When Na6Ni5Mn6O21(O2) (#1) is calculated with r2SCAN+U, the largest atomic moment is 2.62 μB, the magnetisation is 0.10 T and the lead of parallel spins over the best other order is -4 meV per magnetic atom.

We ran r2SCAN on EuMgAsF (#129) (remark: the magnetic order is undecided) and found that its largest atomic moment is 6.75 μB, its magnetisation is 1.01 T, its size of the spin polarisation at Fermi level is 100 % and its lead of parallel spins over the best other order is 1 meV per magnetic atom.

We ran r2SCAN+rVV10 on MgRh2As (#225) and found that its largest atomic moment is 0.47 μB, its magnetisation is 0.20 T, its size of the spin polarisation at Fermi level is 60 % and its lead of parallel spins over the best other order is 28.2 meV per magnetic atom.

We ran r2SCAN+U on LiCo2CrO4 (P1) and found that its largest atomic moment is 2.59 μB, its magnetisation is 0.95 T and its lead of parallel spins over the best other order is -19 meV per magnetic atom.

We ran r2SCAN on Ca2Fe3As4 (P2/c) and found that its largest atomic moment is 2.66 μB, its magnetisation is 0.16 T, its size of the spin polarisation at Fermi level is 26 % and its lead of parallel spins over the best other order is -95 meV per magnetic atom.

We ran r2SCAN on Ba2FeSbO6 (#164) and found that its largest atomic moment is 3.93 μB, its magnetisation is 0.00 T and its lead of parallel spins over the best other order is -38 meV per magnetic atom.

We ran r2SCAN+U on Ba2FeF6 (#139) and found that its largest atomic moment is 3.38 μB, its magnetisation is 0.00 T and its lead of parallel spins over the best other order is -31 meV per magnetic atom. Experiment gives it an ordered moment of 3.46 μB (for Fe, 4.2 K).

We ran r2SCAN on YMn2CP (#63) and found that its largest atomic moment is 2.40 μB, its magnetisation is 0.00 T, its size of the spin polarisation at Fermi level is 0.0 % and its lead of parallel spins over the best other order is -120 meV per magnetic atom.